First-principles data

| Compound | Case | Theory | Remark | Result |
|---|---|---|---|---|
| CHF3 adsorbed on low-cristobalite SiO2(101) with a surface Si–CH3 density of 4.9 nm⁻² | not dissociated, surface concentration 0.61E14 cm-2 | ωB97M-V//r²SCAN+rVV10 | not checked against measurements | E_ads (negative for stable adsorption) -0.28 eV |
| SiH4 on Si(111) terminated by one F atom per surface Si atom | not dissociated, surface concentration 0.87E14 cm-2 | RPBE-D3//r²SCAN+rVV10 | not checked against measurements; an idealized termination | E_ads (negative for stable adsorption) -0.12 eV |
| cyclo-CH2CH2CH2CH2CHCH adsorbed on Mo(110) | - | RPBE//rev-vdW-DF2 | the same calculation in rev-vdW-DF2 missed its lab check | adsorption energy (negative values indicate binding) -0.34 eV; E_f (vs. CH4(g), H2(g)) 5.69 eV |
| NH2 adsorbed on the clean Si-Co-Si-terminated CoSi2(111) surface | not dissociated, surface concentration 0.91E14 cm-2 | r²SCAN+rVV10 | not checked against measurements | E_ads (negative for stable adsorption) -3.67 eV |
| Hf(NMe2)4 adsorbed on bare monoclinic HfO2(001) | not dissociated, surface concentration 0.95E14 cm-2 | RPBE-D3//r²SCAN+rVV10 | not checked against measurements; partly dissociated, with a bond stretched by over 18%; the clean slab may have lower forms | E_ads (negative for stable adsorption) -4.27 eV |
| HCN adsorbed on Ru(0001) | - | r²SCAN+rVV10//rev-vdW-DF2 | the same calculation in rev-vdW-DF2 missed its lab check | adsorption energy (negative values indicate binding) -2.30 eV; formation energy relative to CH4(g), NH3(g) and H2(g) 1.28 eV |
| SiH2(NHtBu)2 adsorbed on amorphous Al2O3 with 7.2 F per nm² | not dissociated, surface concentration 0.45E14 cm-2 | rev-vdW-DF2//r²SCAN+rVV10 | not checked against measurements; one small patch, and a learned potential made the glass; the surface is metastable, as it has a lower form; a bond of the surface opens | E_ads (negative for stable adsorption) -1.86 eV |
| adsorbed CO2 on β-Ga2O3(010) after fluorination to 2.9 terminal plus 8.7 bridging F per nm² | not dissociated, surface concentration 0.73E14 cm-2 | ωB97M-V//r²SCAN+rVV10 | not checked against measurements; the surface is metastable, as it has a lower form | E_ads (negative for stable adsorption) -0.64 eV |
| SiH2Cl2 adsorbed on hydroxylated monoclinic ZrO2(-111), with 4.5 bridging OH per nm² | coverage 0.75 per nm², intact | rev-vdW-DF2//r²SCAN+rVV10 | not checked against measurements; at best metastable, as a reacted form is lower in r2SCAN+rVV10; a bond of the surface opens | E_ads (negative for stable adsorption) -1.50 eV |
| AlCl3 adsorbed on hydroxylated MgO(111), with 13.1 bridging OH per nm² | not dissociated, surface concentration 1.09E14 cm-2 | ωB97M-V//r²SCAN+rVV10 | not checked against measurements; counts from the monomer, though the vapour can be largely dimers | E_ads (negative for stable adsorption) -2.95 eV |
| CH3-precovered Rh(111) (6.0 CH3 per nm²) with adsorbed CH4 | lateral cell area: 1.01 nm² | optB88-vdW//rev-vdW-DF2 | the same calculation in rev-vdW-DF2 missed its lab check on clean surfaces; the search may have missed a lower arrangement of the layer | adsorption energy (negative values indicate binding) -0.22 eV; change in E_ads with respect to the pristine surface (positive = less strongly bound) -0.04 eV |
| Ni(dmap)2 adsorbed on Al/Ni-terminated NiAl(110) precovered with 12.2 Al per nm² | 1.64 nm² cell, dmap: 1-dimethylamino-2-propoxide | optB88-vdW//rev-vdW-DF2 | the same calculation in rev-vdW-DF2 missed its lab check on clean surfaces | adsorption energy (negative values indicate binding) -2.04 eV; change in E_ads with respect to the pristine surface (positive = less strongly bound) 0.30 eV |
| TiN(111) with 1 ML NH on the next N sites and adsorbed OH | not dissociated, surface concentration 1.08E14 cm-2 | RPA@PBEsol//r²SCAN+rVV10 | not checked against measurements; an idealized termination; a bond of the surface opens | E_ads (negative for stable adsorption) -2.44 eV |
| HfCp(NMe2)3 adsorbed on Ge(100)-(2×1), with one H on each dimer atom | not dissociated, surface concentration 0.78E14 cm-2 | RPBE-D3//r²SCAN+rVV10 | not checked against measurements | E_ads (negative for stable adsorption) -0.63 eV |
| CH-precovered Ir(111) (7.8 CH per nm²) with adsorbed H2 | lateral cell area: 1.03 nm² | optB88-vdW//rev-vdW-DF2 | the same calculation in rev-vdW-DF2 missed its lab check on clean surfaces | adsorption energy (negative values indicate binding) -0.16 eV; change in E_ads with respect to the pristine surface (positive = less strongly bound) -0.10 eV |
| CH3C(CH3)NH adsorbed on Co/Si-terminated CoSi(100) | - | rev-vdW-DF2 | this method missed its lab check | adsorption energy (negative values indicate binding) -1.74 eV; formation energy relative to CH4(g), NH3(g) and H2(g) 1.38 eV |